Crystal & Case & Method & Remark & Result \\
\hline
α-quartz silicon dioxide & As–Al complex (AsSi–AlSi), total magnetization (μB): 1 for q = +1, 0 for q = 0 & r2SCAN & from an extrapolated curve; such barriers missed their lab check, and real ones can be far lower & classical capture barrier from the configuration-coordinate curves (hole capture at charge 0) 0.13 eV; Marcus capture barrier (hole capture at charge 0) 0.14 eV \\
a free-standing (111) film of 5 cation layers cut from rhombohedral (R3) HfO2 & indexed on a 5.1 × 5.1 × 5.1 Å cell, with 2 × (O replaced by NH) on each face per 44 Å² cell, faces named by its polarization as cut & LDA on r²SCAN+rVV10 geometries & not checked against measurements & energy of the crystal that it was cut from relative to the bulk monoclinic (P21/c) phase 182.9 meV per cation \\